Calculated properties

| Crystal | Space group | Case | Functional | Remark | E_surf [J/m^2] |
|---|---|---|---|---|---|
| PbBi | P4/mmm | (110) slab, 4.9 Å slab | DFT (PBEsol) | - | 0.33 |
| HInO2 | Pmn2_1 | (100) slab, 4.9 Å slab | DFT (PBEsol) | - | 1.37 |
| NaLiH4N2 | Fdd2 | (010) slab, 10.5 Å slab | DFT (PBE) | doubtful: it includes the strain energy of another functional's geometry | 0.17 |
| MoGeSi | I4mm | (110) surface, 9.2 Å film | optB88-vdW | doubtful: it includes the strain energy of another functional's geometry | 1.95 |
| WGe2 | I4/mmm | (001) slab, 12.4 Å slab | PET-OMat-S (machine-learned potential) | - | 1.30 |
| CaGa2 | P63/mmc | (11-20) surface, 9.0 Å film | DFT (r2SCAN) | doubtful: it includes the strain energy of another functional's geometry | 1.17 |
| MoRu | P-6m2 | (11-20) slab, 5.5 Å slab | SevenNet-l3i5 (machine-learned potential) | - | 2.55 |
| MgCdZn2O4 | Amm2 | (010) surface, 12.0 Å film | DFT (PBE) | - | 2.17 |
| marcasite-type RuSb2 | - | (100) slab, 6.0 Å slab | PET-OMAD-S (machine-learned potential) | - | 1.75 |
| w-BN | - | (10-10) slab, 11.1 Å slab | DFT (LDA) | doubtful: it includes the strain energy of another functional's geometry | 2.49 |
| MoB4 | Immm | (110) slab, 10.2 Å slab | DFT (PBE) | - | 1.98 |
| CoFe | P-6m2 | (11-20) slab, 4.9 Å slab | EAM (force field) | - | 2.02 |